At the r2SCAN meta-GGA level, YNi₂Al₃ intermetallic (P6/mmm) shows a theoretical bandgap of 0.00 eV.